Computed values

bismuth telluride bromide (#62) / r²SCAN+rVV10 / calculated density 6.87 g/cm^3 / formation energy ΔEcp relative to the most competing phases 28 meV atom⁻¹ / cohesive energy per atom 2.70 eV/atom; vs lab value: BiTeBr (P3m1): density 6.65 g/cm³ (experimental density)
AlIn2Pt3 (#191) / r2SCAN / calculated density 11.87 g/cm^3 / formation energy ΔEcp relative to the most competing phases 151 meV atom⁻¹ / cohesive energy per atom 4.87 eV/atom / DOS(EF) 0.21 per eV per atom
bismuth tribromide (#14) / r²SCAN+D4 / calculated density 5.70 g/cm^3 / formation energy ΔEcp relative to the most competing phases 25 meV atom⁻¹; vs lab value: density 5.6 g/cm³ (printed as specific gravity)
Cs2LuAuI6 (Fm-3m) / r²SCAN+rVV10 / calculated density 5.58 g/cm^3 / formation energy ΔEcp relative to the most competing phases 105 meV atom⁻¹ / cohesive energy per atom 3.15 eV/atom
BrF4KSn2 (#123) / r2SCAN / calculated density 4.62 g/cm^3 / cohesive energy per atom 3.82 eV/atom
LiTaO3 (R-3c) / r²SCAN+rVV10 / calculated density 7.45 g/cm^3 / formation energy ΔEcp relative to the most competing phases 18 meV atom⁻¹ / cohesive energy per atom 6.67 eV/atom; vs lab value: LiTaO3 (R3c): density 7450 kg/m³ (single crystal, trigonal 3m)
Ag3Pd2Sr (#38) / r2SCAN / calculated density 8.53 g/cm^3 / formation energy ΔEcp relative to the most competing phases -11 meV atom⁻¹ / DOS(EF) 0.27 per eV per atom
CaIrSn2 (Cmcm) / r2SCAN / calculated density 8.77 g/cm^3 / formation energy ΔEcp relative to the most competing phases -47 meV atom⁻¹ / cohesive energy per atom 4.56 eV/atom / DOS(EF) 0.34 per eV per atom